Q: What does transition-state theory on HSE06-D3(BJ)//r²SCAN+rVV10 with a ωB97M-V cluster correction give for the etch step (*N)3Si(NH2) + HF(g) + NH3(g) → (*N)3SiF + NH3(g) + NH3(g) (HF replacing NH2, with NH3 as the proton's relay) on NH$_{2}$/NH-terminated β-Si$_{3}$N$_{4}$(10$\bar{1}$0) (4.5 NH$_{2}$/nm², 4.5 NH/nm²) (1.32 nm² cell) (remark: r2SCAN+rVV10 missed its lab check on barriers)?
A: The log10 of the rate constant of crossing the barrier in s⁻¹ (from an intermediate, 25 °C) is 0.7, the log10 of the rate constant of crossing the barrier in s⁻¹ (from an intermediate, 250 °C) is 6.5 and the log10 of the rate constant of crossing the barrier in s⁻¹ (from an intermediate, 600 °C) is 9.7.

Q: What does r²SCAN on HSE06 geometries give for an oxygen–titanium divacancy (V$_\text{O}$–V$_\text{Ti}$) in rutile titanium dioxide in P4$_{2}$/mnm (charge -1, spin 1/2, about C1 symmetry, nucleus: O with 3 Ti at 1.89 to 2.07 Å, 2.84 Å from the atom with the most spin) (remark: this charge is never the stable one)?
A: The ¹⁷O quadrupole coupling constant is 1.45 MHz and the spin density integrated over the atom's Voronoi cell is 0.024 electrons.

Q: What does r²SCAN+rVV10 give for a loss peak (mostly the O-C stretch of CH3 bonded to O) in the infrared difference spectrum (after less before, reacting groups only, field normal to the surface, 20 cm-1 line width) of the step OMe* + H* → MeOH (earlier: MeOH dissociates at a bond to H) on pristine Ru(0001) (1.0 nm² cell) (remark: such values missed their lab check in r2SCAN+rVV10; the product may have lower forms)?
A: The wave number (harmonic) is 1012 cm⁻¹.

Q: What does r²SCAN+rVV10//rev-vdW-DF2 give for Mo(CO)5* → Mo(CO)4* + CO* on Si-terminated tetragonal MoSi2(112) (remark: the same calculation in rev-vdW-DF2 missed its lab check)?
A: The E$_{TS}$ − E$_{IS}$, with the adsorbed reactant as initial state is 0.44 eV.

Task: estimate the r²SCAN+rVV10 result for CaO in the B1 (NaCl) phase (stress-free, space group Fm-3m, pseudocubic axes a ≤ b ≤ c) (remark: not checked against measurements; from finite fields, so perhaps 2-3% low).
Answer: clamped-ion permittivity ε$_{∞}$,a 3.51, relative permittivity at optical frequencies for E ∥ b 3.51 and electronic (ion-clamped) permittivity along c 3.51

Task: estimate the PBEsol on r²SCAN+rVV10 geometries result for a free-standing (011) slab of nonpolar orthorhombic (Pbcn) ZrO$_{2}$ with 8 cation layers (indexed on a 5.0 × 5.6 × 5.2 Å cell, with 2 H2O taken up on each face per 38 Å² cell) (remark: not checked against measurements).
Answer: bulk energy of the parent phase with respect to monoclinic P21/c bulk 159.5 meV per cation

Experiment gives Co (hcp, P63/mmc) a cohesive energy of 4.39 eV per atom.
Q: What does DFT-PBEsol give for cobalt in P6$_{3}$/mmc?
A: The cohesion energy is 5.82 eV/atom.

Task: estimate the RPBE//rev-vdW-DF2 result for CH$_{3}$CH$_{2}$I* on Mo(110) (remark: the same calculation in rev-vdW-DF2 missed its lab check).
Answer: adsorption energy E$_{ads}$ (negative = bound) -0.56 eV and ΔE$_{f}$ (vs. CH$_{4}$(g), HI(g), H$_{2}$(g)) 0.91 eV

Q: What does one-shot HSE06 on r²SCAN+rVV10 orbitals and geometries give for a free-standing (-101) film of 8 cation layers cut from monoclinic (P21/c) Hf0.5Zr0.5O2 (Hf and Zr in alternate planes, with 3 NH3 taken up on each face per 35 Å² cell) (remark: not checked against measurements; some molecules are loosely bound and turn easily; sensitive to the arrangement of H; the k-mesh can miss a band edge)?
A: The VBM depth below the mean vacuum level of the two faces is 5.46 eV, the depth of the conduction band minimum below the vacuum level, averaged over both faces is 0.70 eV and the computed band gap (counting any surface states) is 4.76 eV.

Task: estimate the B3LYP-D4/C-PCM result for Ga–O bond cleavage in Ga(OH)$_{2}$(H$_{2}$O)-OGa(OH)$_{2}$(H$_{2}$O) (a cluster model of Ga$_{2}$O$_{3}$) by H$_{2}$O$_{2}$ in aqueous solution with the reagent's O–O bond left intact (3 further explicit waters, etchant at 1 mol/L, a path on which the metal first binds the new group) (remark: this method missed its lab check; the metal has fewer neighbors than in many solids, so may react far more easily than its film; the metal may hold too few waters; ωB97M-V's barriers on metals are below measured ones; forms with a further bridge, which can be much lower, were left out).
Answer: increase in Gibbs energy at 25 °C across the pair of points setting the barrier in ωB97M-V 42.6 kJ/mol

Task: estimate the r²SCAN + T-matrix and Boltzmann transport result for a Nb substitutional on C in 4H-silicon carbide in P6$_{3}$mc (4H polytype, quasi-cubic (k) C site, charge +1, Nb relaxed off the site, no free-carrier scattering, 1e20 defects/cm³) (remark: this method missed its lab check on dopants that give free carriers).
Answer: mean inverse phonon lifetime at 2 THz from the defect mass difference alone 0.72 ns⁻¹, mean inverse phonon lifetime at 3 THz from the defect mass difference alone 5.0 ns⁻¹, mean inverse phonon lifetime at 4 THz from the defect mass difference alone 28 ns⁻¹, mean inverse phonon lifetime at 6 THz from the defect mass difference alone 360 ns⁻¹, mean inverse phonon lifetime at 8 THz from the defect mass difference alone 96 ns⁻¹ and mean inverse phonon lifetime at 12 THz from the defect mass difference alone 71 ns⁻¹

Q: What does RPBE on rescaled r²SCAN geometries give for a freestanding 1.18-nm-thick (111)-oriented thin film of scandium trialuminide in Pm$\bar{3}$m (5 atomic layers) (remark: not checked against measurements)?
A: The energy ΔE above the bulk crystalline phase (T = 0 K) is 0.206 eV/atom and the excess energy normalized by the nominal surface area at 0 K is 1.11 J/m^2.

Task: estimate the ωB97X-D3(BJ) result for gaseous AlHEt⁻ (singlet, anion of: ethylhydridoaluminium).
Answer: Al–H distance (center to ligand) 1.699 Å, Al–C distance (center to ligand) 2.051 Å and ∠C–Al–H 95 deg

Q: What does PBEsol ΔSCF on r²SCAN+rVV10 geometries give for a surface Hf atom (bonded to 6 O, and to N of the adsorbate; 1.8 Å below the adsorbate-free surface's top heavy atom; one of 2 alike) beside the adsorbed product of the step O-Hf(NMe2)3* + O3 → O-Hf(NMe2)2(NMeCH2-OOOH)* (earlier: Hf(NMe2)4 binds at O-H and loses NMe2 as HNMe2) on hydroxylated monoclinic HfO2(-111), with 2.3 terminal OH and 2.3 bridging OH per nm² (coverage 0.76 per nm²) (remark: its lab check passed, but had no case like this; the product may have lower forms; less sure for a transition metal in a compound)?
A: The ΔE$_{B}$(Hf 4f7/2) relative to the substrate line is 0.01 eV.

Q: What does HSE06 on r²SCAN geometries give for interstitial H (charge 0; as H on metal; nearest metals Zn at 1.7 Å, In at 2.2 Å, Ga at 2.7 Å, Ga at 3.1 Å and Ga at 3.2 Å) in glassy InGaZnO$_{4}$ (remark: not checked against measurements; a learned potential made the glass; the structure isn't a minimum in HSE06; this form is never the stable one in HSE06)?
A: The root-mean-square width of the entire electron spin resonance spectrum arising from indium, gallium and hydrogen hyperfine interactions is 23.9 mT, the standard deviation of the full EPR spectrum due to In, Ga and H hyperfine splittings excluding the largest-contributing nucleus is 15.1 mT and the spin PR (fraction of the ~170-atom supercell) is 0.043.

Q: What does hybrid DFT (HSE06) give for Si on Ge's site in rutile GeO2 in P42/mnm (in its lowest form at each charge) (remark: not checked against measurements)?
A: The lowest eigenvalue of the elastic dipole tensor in charge state 0 (positive for lattice expansion) is -10.4 eV, the intermediate principal elastic dipole component, charge 0 (sign convention: positive = expansive) is -7.3 eV and the highest principal component of the elastic dipole tensor, P$_{max}$ (charge state 0, positive for expansion of the host) is -5.9 eV.

Task: estimate the DFT (r2SCAN) result for the 98 O atoms in a-InGaZnO (In:Ga:Zn = 2:2:1) (defect-free, quenched sample 3) (remark: not checked against measurements; a learned potential made the glass).
Answer: standard deviation of the initial-state O 1s core-level shift across atoms 0.33 eV, minimum initial-state O 1s binding energy shift relative to the mean -0.82 eV and initial-state E$_{B}$,max − ⟨E$_{B}$⟩ for the O 1s level of these atoms 0.97 eV

Task: estimate the a mean-field microkinetic model on optB88-vdW//rev-vdW-DF2 (worse than guessing on published processes) result for thermal ALD of Rh on Rh(111) from RhCp(CO)2, then O3 (doses: 10 Pa for 2 s then 100 Pa for 10 s, with 5 s purges) (remark: this model missed its lab check; the model has no sink for the precursor's carbon, so any that stays limits growth).
Answer: ALD window start temperature (temperature scan 50 to 400 °C) 125 °C

Task: estimate the r²SCAN+rVV10//rev-vdW-DF2 result for SiCl2 adsorbed on Ni-terminated δ-Ni2Si(100) (axes b < a < c) (remark: the same calculation in rev-vdW-DF2 missed its lab check).
Answer: adsorption energy E$_{ads}$ (negative = bound) -3.21 eV and ΔE$_{f}$ (vs. HCl(g), SiH$_{4}$(g), H$_{2}$(g)) -3.12 eV

Task: estimate the r²SCAN+rVV10 result for the reaction Hf(NMe2)4 → Hf(NMe2)3* + NMe2* (Hf(NMe2)4 = tetrakis(dimethylamido)hafnium) at a full inhibitor layer of aniline (bound by aniline → C6H6N* + ½ H2; 4.3 per nm²), less one molecule per cell, on clean (110) surface of NiAl (0.92 nm² cell) (remark: not checked against measurements; a structure isn't fully relaxed; a surface atom is drawn up, over an unknown barrier; from a constrained structure, not a true saddle).
Answer: transition-state level, with the zero of energy at the separated reactants 1.87 eV and E$_{TS}$(inhibited) − E$_{TS}$(uninhibited), each at its best site 3.62 eV

Q: What does DFT (r2SCAN) give for interstitial Cu in amorphous ZrSiO$_{4}$ (Fermi level at mid-gap) (remark: not checked against measurements; a learned potential made the glass)?
A: The charge state with the lowest formation energy is 1 e.

Task: estimate the r²SCAN+rVV10 result for Ti-substituted wurtzite Zn$_{0.67}$Mg$_{0.33}$O (cation-site fraction 2.08%) with compensating cation vacancies (cation-site fraction 2.08%) (stress-free, one quasi-random Zn30Mg16TiO48 cell, uniform polarization reversal through the layered hexagonal structure) (remark: not checked against measurements).
Answer: polarization switching barrier 30.2 meV per formula unit, relative energy of the reversed state (initial state = 0, dopants not redistributed) 4.5 meV per formula unit and P$_{s}$ = ΔP/2 along the c axis 79.3 μC/cm²

Task: estimate the ωB97M-V/SMD//B3LYP-D4 result for the third transition state for Si–O bond cleavage in SiF$_{3}$-OSi(OSiH$_{3}$)$_{3}$ (SiO$_{2}$ cluster model) by H$_{3}$PO$_{4}$ in water (3 further explicit waters, etchant at 1 mol/L, associative path; at this point: Si-O breaks).
Answer: Wiberg bond order between the central Si and the leaving O 0.21, central Si atomic charge (IAO) 2.09 e and charge of the departing O atom in the intrinsic atomic orbital basis -0.87 e

Q: What does r²SCAN+rVV10 give for the reaction O-MoCl4* + BEt3 → O-MoEtCl3* + BEt2Cl (ligand swap with a co-reactant; following O-H* + MoCl5 → O-MoCl4* + HCl; the grafted Mo is bonded to one O of the surface) on α-cristobalite SiO2(101) with 4.9 single silanols per nm² (1.63 nm² cell)?
A: The Bader charge of the reacting Mo atom at the transition state is 2.16 e, the Bader charge of the reacting Cl atom at the transition state is -0.62 e, the Bader charge of the reacting B atom at the transition state is 1.90 e and the Bader charge of the reacting C atom at the transition state is -0.34 e.